Calculations on lead replacing indium (Pb_In) in tetragonal Ag-In-Sn compound Ag3In2Sn in P4/mmm (1/8 substitution) with PBEsol (remark: doubtful) yield a substitution energy of 0.34 eV. With RPBE, we obtain for the (001) facet of anti-rutile Ti2N (4.6 Å slab) a work function of 2.71 eV. With PBE0@PBE, we obtain for the (100) surface of GeSiO4 in Pmn21 (4.1 Å film) a calculated band gap of 2.90 eV. Calculations on Y2Sc3In3N8 in Cmm2 with LDA yield a mean electron mass of 0.25 electron masses. With PBEsol, we obtain for phosphorus replacing sulfur (P_S) (site 2 of 4) in a sheet of Sn3S4Se2 (1/12 substitution) a substitution energy of 2.08 eV. Calculations on germanium replacing indium (Ge_In) in zinc-blende InN (1/16 substitution) with PET-MAD-S 1.6 (machine-learned potential) yield a substitution energy of -0.70 eV. With PBEsol, we obtain for the (100) facet of tetragonal ordered Sn0.5Si0.5O2 in P-421m (4.5 Å slab) an electron affinity of 5.13 eV. Calculations on the (0001) surface of Cu2HfP2 in P-3m1 (18.3 Å film) with r²SCAN yield a work function of 4.44 eV. With LAK, we obtain for Mg5In in P-62m (remark: doubtful) a density of states within about 0.4 eV of the Fermi level of 0.356 states/eV per atom. Calculations on the (100) facet of nisbite (NiSb2) (13.1 Å slab) with PBE yield a work function of 4.41 eV. With PBEsol, we obtain for the (001) facet of B1 ZnO (8.5 Å slab) a mean distance to the nearest neighbour of 2.123 Å, a distance between the film's outermost nuclei of 6.443 Å and a shortest distance between two atoms of 2.108 Å. With vdW-DF, we obtain for NbSSe in R3m a density of states within about 0.2 eV of the Fermi level of 0.900 states/eV per atom and a mean Fermi velocity of 2.317 10⁵ m/s.